DFT results

Task: estimate the PBE result for GdTe (space group Pm-3m).
Answer: density 8.47 g/cm³, energy above competing phases 148 meV/atom, cohesive energy 4.34 eV/atom and states at Fermi level 1.51 per eV per atom

Task: estimate the r2SCAN result for Y3Pt6Al5 (space group Immm).
Answer: density 10.37 g/cm³, energy above competing phases 114 meV/atom and states at Fermi level 0.44 per eV per atom

Task: estimate the r2SCAN result for YNiSi2 (space group Cmcm).
Answer: density 5.24 g/cm³, energy above competing phases -30 meV/atom, cohesive energy 5.40 eV/atom and states at Fermi level 0.34 per eV per atom

Q: What does r2SCAN give for Rb4Hf3O8 (space group R-3m)?
A: The density is 6.93 g/cm³, the energy above competing phases is 208 meV/atom and the cohesive energy is 5.71 eV/atom.

Task: estimate the r2SCAN result for YCu2O4 (space group C2/c).
Answer: density 6.12 g/cm³, energy above competing phases -49 meV/atom and cohesive energy 5.23 eV/atom

Q: What does r2SCAN give for Na3V5O12 (space group C2/c)?
A: The density is 3.21 g/cm³, the energy above competing phases is 34 meV/atom and the cohesive energy is 5.57 eV/atom.

Task: estimate the PBE result for CaGdAlO4 (space group Cmc21).
Answer: density 5.83 g/cm³, energy above competing phases 33 meV/atom and cohesive energy 6.22 eV/atom

Task: estimate the r2SCAN result for LaAuSb2 (space group P4/nmm).
Answer: density 9.08 g/cm³, energy above competing phases 38 meV/atom, cohesive energy 3.98 eV/atom and states at Fermi level 0.26 per eV per atom